Calculated properties

We ran r²SCAN+rVV10 on Sc3TiMnP5 (P4/nmm) (remark: the magnetic order is undecided) and found that its magnetic moment is 0.4 Bohr magnetons per atom.
When Ti4B2N (R-3m) is calculated with r2SCAN (remark: the magnetic order is undecided), the magnetic moment is 0.1 Bohr magnetons per atom.
We ran r2SCAN on Sc2ZrSnO6 (P1) and found that its magnetic moment is 0.0 Bohr magnetons per atom.
We ran r2SCAN on Nb6Mn6BeSi3As2 (P3) and found that its magnetic moment is 0.0 Bohr magnetons per atom.
When V8ReGe (P2/m) is calculated with PBEsol, the magnetic moment is 0.0 Bohr magnetons per atom.
We ran r²SCAN+U+rVV10 on Sn3VO5 (P21/c) and found that its magnetic moment is 0.0 Bohr magnetons per atom.
When MnFeIn2O6 (Pc) is calculated with r2SCAN, the magnetic moment is 0.0 Bohr magnetons per atom.
We ran r2SCAN on Rh3V2O10 (P2_1/c) (remark: the magnetic order is undecided) and found that its magnetic moment is 0.0 Bohr magnetons per atom.
When LiFeRh2O5 (P2_1/m) is calculated with r²SCAN+U, the magnetic moment is 0.0 Bohr magnetons per atom.
When Ti4Cu8Zn3Al (Pm-3m) is calculated with r2SCAN, the magnetic moment is 0.0 Bohr magnetons per atom.
When La2FeGa6 (Fm-3m) is calculated with r2SCAN, the magnetic moment is 0.3 Bohr magnetons per atom.
When MgTi2Au (I4/mmm) is calculated with r2SCAN, the magnetic moment is 0.0 Bohr magnetons per atom.